Compound, Symmetry, Case, Functional, Remark, Result
amorphous InGaZnO4, -, "Ga atom (neighbours O at 1.81, 1.84 and 1.88 Å; H at 1.59 Å; nearest metal Ga at 2.81 Å; 1.59 Å from the defect) at interstitial H (charge -1; as H on metal; nearest metals Ga at 1.6 Å, Ga at 2.1 Å, Zn at 3.3 Å, In at 3.3 Å and Ga at 3.3 Å)", LAK ΔSCF on r²SCAN geometries, "not checked against measurements; a learned potential made the glass; usually not the lowest form at this charge; without the cell's charged background, about 0.2 eV higher per unit of positive charge", core-level Ga 2p binding-energy shift (relative to its element's mean in the defect-free film) -0.42 eV
gas-phase dissociative electron attachment e⁻ + SnHEt2 → SnEt2⁻ + H, -, -, PBE0-D3(BJ)//ωB97X-D3(BJ), not checked against measurements, thermochemical threshold energy at 0 K 1.12 eV
bare Mo(110), -, "reaction Ru(tmm)(CO)3 → C7H5O3Ru* + H* (by C-H scission; Ru(tmm)(CO)3 = tricarbonyl(trimethylenemethane)ruthenium) at a full inhibitor layer of pyridine (bound by pyridine → C5H4N* + ½ H2; 4.6 per nm²), 1.54 nm² cell, gas at 10 Pa", transition-state theory on r²SCAN+rVV10, not checked against measurements; with estimated vibrations, Arrhenius activation energy of the reaction from the adsorbed state (250 °C) 2.06 eV; log10 of the prefactor of the reaction from the adsorbed state in s⁻¹ (250 °C) 10.6; log10 of the rate constant of the reaction from the adsorbed state in s⁻¹ (250 °C) -9.2; log10 of the reverse rate constant in s⁻¹ (250 °C) 1.3; log10 of the reaction probability per collision (250 °C) -23.1
near-interface O vacancy in SiO2/Si3N4, -, "5.2 Å into the amorphous SiO2 from interface 2, at a site bonded to 2 Si, Fermi level at the VBM of amorphous Si3N4, against O2 molecules", HISS, one site in one model; not converged with the cell's size; not checked against measurements, formation energy (charge +2) 3.89 eV
single gas-phase pair of neutral Al and Sb atoms, -, "lowest electronic state found, positive if the Sb end is positive", scalar-relativistic r²SCAN, -, dipole moment (1.2 Å apart) -0.85 D; dipole moment (1.3 Å apart) -1.01 D; dipole moment (1.4 Å apart) -1.22 D; dipole moment (1.5 Å apart) -1.46 D; dipole moment (1.6 Å apart) -1.70 D; dipole moment (1.8 Å apart) -2.14 D
amorphous In-Zn oxide (In:Zn = 1:1), -, "In atom (bonded to 5 O; 2.58 Å from the defect) at interstitial H (charge +1; as a hydroxyl; nearest metals Zn at 2.2 Å, Zn at 2.4 Å, Zn at 2.5 Å, In at 2.6 Å and In at 2.7 Å)", HSE06 on r²SCAN geometries, "such values missed their lab check, which had only other elements; a learned potential made the glass; includes a lasting rearrangement of the glass; the sign means little, as η is near 1", quadrupole coupling C_Q of ¹¹⁵In -214 MHz
rutile-type TiO2 with 1 V on the Ti sublattice and 1 N on the O sublattice per 8-formula-unit cell, -, "lowest arrangement found, stress-free, space group Cm, the ideal rutile cell's axes a ≤ b", DFT-PBEsol, the same calculation in PBEsol on the r2SCAN+rVV10 structure missed its lab check, optical permittivity along a 7.51; optical permittivity along b 7.51; optical permittivity along c 8.91
surface reaction RuCl4(ads) + Al(ads) → RuCl3(ads) + AlCl(ads) on Ru(0001), -, -, RPBE//rev-vdW-DF2, further bonds break past the saddle, activation barrier from the separately adsorbed reactants 0.36 eV
single Cl-for-O substitution in an amorphous oxide with cation composition In:Ga:Zn = 1:1:4, -, "at an O site originally bonded to Ga at 1.82 Å, Zn at 1.90 Å, Zn at 1.94 Å", DFT (r2SCAN), a learned potential made the glass; not checked against measurements; one site in one model, transition level below conduction band (+1/-1) -0.57 eV
zinc selenide, -, O in an interstitial position, DD-RSH-CAM, -, "distance from the O atom to its nearest neighbour, Se (charge 0) 1.73 Å; distance from the O atom to its nearest neighbour, Zn (charge -2) 1.99 Å"
zinc-blende GeSi, "F-43m, no. 216", "Ru at the Ge position, ordered model, neutral", DFT-PBEsol, "from a small supercell, whose images affect the defect strongly", distance from Ru to Si (the 4 nearest Si) 2.30 Å; stretching force constant between Ru and Si (the 4 nearest Si) 10.2 eV/Å²
gallium nitride, -, "Ti at the Ga position, net spin 0 μB at charge +1 and 1 μB at charge 0", DD-r²SCAN, -, mass-weighted displacement ΔQ between the charge states (+1/0) 1.13 amu^½ Å; largest displacement of an atom between the charge states (+1/0) 0.10 Å
gaseous Sc(Me-amd)3, -, "10 Pa in 100 Pa of N2, Me-amd: N,N'-dimethylacetamidinate", unimolecular rate theory on ωB97M(2)//PBE0-D3(BJ), the same calculation in ωB97M-V missed its lab check on main-group rates, log10 of an upper bound on the total one-step unimolecular decomposition rate in s⁻¹ (100 °C) -21.1; log10 of an upper bound on the total one-step unimolecular decomposition rate in s⁻¹ (200 °C) -12.8; log10 of an upper bound on the total one-step unimolecular decomposition rate in s⁻¹ (300 °C) -7.3; log10 of an upper bound on the total one-step unimolecular decomposition rate in s⁻¹ (400 °C) -3.5; temperature at which an upper bound on the total one-step unimolecular decomposition rate reaches 0.01 s⁻¹ 455 °C
reaction PF3(g) + e⁻ → PF2⁺(g) + F⁻(g) + e⁻, -, -, B2GP-PLYP-D3(BJ)//ωB97X-D3(BJ), not checked against measurements, thermochemical threshold energy at 0 K 11.05 eV
"Y,Sc-codoped m-Hf0.5Zr0.5O2 (P21/c), 6.25% Y and 6.25% Sc per cation site, compensating V_O on 3.12% of O sites", -, "stress-free, one quasi-random Hf14Zr14Y2Sc2O62 cell", DFT-PBEsol, -, mean static permittivity (at fixed strain) 18.8; lowest principal static permittivity (at fixed strain) 16.0; middle principal static permittivity (at fixed strain) 19.2; highest principal static permittivity (at fixed strain) 21.1
layered hexagonal (held flat) AlN with Mg on 2.08% of the cation sites and O on 2.08% of the anion sites, -, "stress-free, one quasi-random Al47MgN47O cell", HSE06 on r²SCAN+rVV10 geometries, not checked against measurements, energy relative to the wurtzite phase 204.9 meV per formula unit
"supported Ru_6 cluster on NH2- and NH-covered β-Si3N4(10-10) (4.5 and 4.5 per nm², respectively)", -, "lowest form found, unreacted with the surface", r²SCAN+rVV10, this method missed its lab check; may include a change of the surface itself; rests on an intact structure that is metastable against reacting with the surface, binding energy per atom against isolated adatoms (positive if bound) 2.52 eV
pristine Cu(111), -, "reaction [CH3O3S]* + Ru(tmm)(CO)3 → [CH3O3S]Ru(tmm)(CO)2* + CO (Ru(tmm)(CO)3 = tricarbonyl(trimethylenemethane)ruthenium) at a full inhibitor layer of methanesulfonic acid (bound by MeSO3H → CH3SO3* + ½ H2; 5.4 per nm²), 1.48 nm² cell, gas at 10 Pa", transition-state theory on r²SCAN+rVV10, not checked against measurements; the reference layer relaxed to a lower form; with estimated vibrations, Arrhenius activation energy of desorption of the gaseous product (250 °C) 0.23 eV; log10 of the prefactor of desorption of the gaseous product in s⁻¹ (250 °C) 14.0; log10 of the rate constant of desorption of the gaseous product in s⁻¹ (250 °C) 11.8
gas-phase DEA channel P(NH2) + e⁻ → P⁻ + NH2, -, -, CCSD(T)//ωB97X-D3(BJ), not checked against measurements; a ground state's spin is unsure, thermochemical threshold energy at 0 K 2.31 eV
"Ru/o-Hf0.5Zr0.5O2/Ru stack in short circuit ((111)-oriented Pca2_1 film, (0001)-oriented metal)", -, "6 cation planes thick, ordered alloy, hcp Ru strained to fit the film, abrupt single-domain model, polarization counted from cubic fluorite, with 1/4 O removed for each outermost cation at its top interface, polarized away from the top interface, planes counted from the interface that the polarization points away from", r²SCAN+rVV10, not checked against measurements, density of states at the Fermi level in cation plane 1 0.12 per eV per cation; density of states at the Fermi level in cation plane 2 0.0066 per eV per cation; density of states at the Fermi level in cation plane 3 0.00031 per eV per cation; density of states at the Fermi level in cation plane 4 0.00037 per eV per cation; density of states at the Fermi level in cation plane 5 0.0066 per eV per cation; density of states at the Fermi level in cation plane 6 0.13 per eV per cation
α-quartz SiO2(0001) with 9.7 geminal silanols per nm², -, "O atom (bonded to O and Si of the surface) of reacted atomic O (turned into HO2 (with OH from the slab, on Si)), coverage 0.70 per nm²", r²SCAN ΔSCF on r²SCAN+rVV10 geometries, "its lab check passed, but had no case like this; other products may be lower; less sure, as electrons probably drifted into a level that the hole pulls down", "core-level O 1s binding energy (from the vacuum level of the adsorbate-free surface, calibrated to one measured line) 539.18 eV; core-level O 1s binding-energy shift (relative to the substrate's own line) 1.17 eV; final-state (screening) part of the O 1s shift (relative to the substrate's own line) 0.02 eV"
interstitial H in amorphous In-Zn-O with an In/Zn atomic ratio of 1/5, -, mean over samples, HSE06 + transition-state theory with r²SCAN prefactors, "a learned potential made the glass; the activation energy is too high, to judge by measurements", "log10 of the defect's diffusivity in cm²/s (at 100 °C, Fermi level at the conduction band minimum, with trapping at charge -1) -16.7; log10 of the defect's diffusivity in cm²/s (at 200 °C, Fermi level at the conduction band minimum, with trapping at charge -1) -13.5; log10 of the defect's diffusivity in cm²/s (at 300 °C, Fermi level at the conduction band minimum, with trapping at charge -1) -11.4; log10 of the defect's diffusivity in cm²/s (at 400 °C, Fermi level at the conduction band minimum, with trapping at charge -1) -10.0"
beta-Ga2O3, C2/m, "La on Ga's site, on the 4i site with 6 O neighbours at a mean 2.00 Å, with the pure elements as reservoirs", r²SCAN with HSE06 band edges, not converged with the cell's size; not checked against measurements, formation energy with Fermi level in mid gap -1.91 eV; most stable charge with Fermi level in mid gap 0.00 e
gaseous GeCl2(C2H4), -, name: dichloro(ethylene)germanium, binary-encounter-Bethe (BEB) theory on Hartree-Fock orbitals with an ωB97M-V threshold, not checked against measurements, total electron-impact ionization cross section at 10 eV 0.0762 Å²; total electron-impact ionization cross section at 12 eV 0.540 Å²; total electron-impact ionization cross section at 15 eV 2.38 Å²; total electron-impact ionization cross section at 20 eV 5.86 Å²; total electron-impact ionization cross section at 30 eV 10.6 Å²; total electron-impact ionization cross section at 50 eV 14.2 Å²
surface reaction MoO(NH)(OH)Cl2(ads) → MoO(NH)Cl2(ads) + OH(ads) on Mo/N-terminated β-Mo2N(001), -, -, rev-vdW-DF2, this method missed its lab check, activation barrier from the adsorbed reactant 0.61 eV
gas-phase reaction Si(CH3)3(OCH3) + Si(CH3)(OSiH3)3 → Si(CH3)4 + Si(OCH3)(OSiH3)3, -, second reactant: a molecular model of a methyl; surface modeled: a low-k organosilicate, PBE0-D3(BJ)//ωB97X-D3(BJ), not checked against measurements, reaction enthalpy at 298 K -2.0 kJ/mol
"(0001) surface of wurtzite CoO bearing 5.7 bridging OH groups per square nanometre, representing cobalt native oxide", -, "MoOF4 adsorbed, 1.40 nm² cell", r²SCAN+rVV10, includes a rearrangement of the surface, shortest distance from the molecule's Mo to the surface's O 1.78 Å; shortest distance from the molecule's O to the surface's Co 1.92 Å; shortest distance from the molecule's F to the surface's Co 1.94 Å; elongation of the molecule's most stretched Mo-F bond on adsorption 12 %; net Bader charge of the adsorbed molecule -0.69 e
gas-phase reaction NbO(OMe)3 → NbO(OMe)2 + OMe, -, -, CCSD(T)//PBE0-D3(BJ), not checked against measurements, bond dissociation enthalpy at 298 K 451.2 kJ/mol
gaseous ScCp2(NiPr2), -, -, PBE0-D3(BJ), -, dipole moment 0.22 D; HOMO energy -4.97 eV; calculated HOMO-LUMO gap 3.80 eV; zero-point energy 950.7 kJ/mol; standard entropy at 298 K 584 J/(mol K); harmonic wavenumber of the strongest infrared band 802 cm-1
gas-phase reaction InCl2(dmae) → InCl2 + dmae, -, dmae: 2-dimethylaminoethoxo, PBE0-D3(BJ), -, In-O distance to the leaving ligand in the reactant 2.012 Å; In-N distance to the leaving ligand in the reactant 2.297 Å; total Wiberg-Mayer bond order to the leaving ligand 1.02; Bader charge on the leaving ligand in the reactant -0.50 e; electronic dissociation energy to unrelaxed fragments 402 kJ/mol
"amorphous mixed oxide of indium, gallium and zinc in the atomic proportions 1:3:6", -, "Ga atom (bonded to 4 O at 1.80 to 1.89 Å) (the lower in coupling of 2 such), defect-free, quenched sample 2", r²SCAN with semicore states, such values missed their lab check; a learned potential made the glass, quadrupole coupling C_Q of ⁷¹Ga -10.7 MHz
bare Ru(0001) vs. a-TiO2 (4.1 OH/nm²), -, "initial uptake of bis(2,4-dimethylpentadienyl)ruthenium with no inhibitor, precursor at 10 Pa", transition-state theory on r²SCAN+rVV10 (no better than guessing on published processes), "this method missed its lab check on sticking probabilities; first steps on ideal surfaces, not a film's selectivity; one patch of a glass that a learned potential made; the limits are for a further step that takes 1 s or no time; this approach missed its lab check on selectivity; uptake on Ru(0001) may be too high", lower limit of log10 of the uptake rate on Ru(0001) over that on TiO2 (150 °C) 0.0; upper limit of log10 of the uptake rate on Ru(0001) over that on TiO2 (150 °C) 3.6